DFT results

HSE06 hybrid DFT predicts that TlCr(SO4)2 in C2/m has a calculated direct gap Eg^dir of 4.95 eV and a calculated band gap in the presence of spin-orbit coupling of 4.88 eV.
r2SCAN meta-GGA gives Pd8GeBi2 in Immm a mean Pd Bader volume of 17.2 Å3, a mean Ge Bader volume of 12.5 Å3 and a mean Bi Bader volume of 19.5 Å3.
r2SCAN meta-GGA gives V4Ru5Ga in P4/mmm an absorption cross section per unit volume of a small sphere in water from 400 to 700 nm of 6.8 μm²/μm³ and an absorption cross section per unit volume of a small sphere in water from 700 to 1350 nm of 3.1 μm²/μm³.
r2SCAN meta-GGA gives ordered VW0.8Mo0.2 in P4/mmm a real part of the dielectric function at 633 nm of 1.1 and an imaginary dielectric function ε2(633 nm) of 26.